DFT results

clean Ru(0001) vs. amorphous HfO2 with 6.7 OH/nm², initial uptake of tetrakis(tert-butoxo)hafnium with no inhibitor, precursor at 10 Pa | transition-state theory on optB88-vdW//r2SCAN+rVV10 (no better than guessing on published processes) (remark: r2SCAN+rVV10 missed its lab check on sticking probabilities; first steps on ideal surfaces, not a film's selectivity; one patch of a glass that a learned potential made; this approach missed its lab check on selectivity; uptake on Ru(0001) may be too high) | log10(R_Ru(0001)/R_HfO2) for uptake at 150 °C 0.0 | log10(R_Ru(0001)/R_HfO2) for uptake at 250 °C 0.0 | log10(R_Ru(0001)/R_HfO2) for uptake at 350 °C 0.0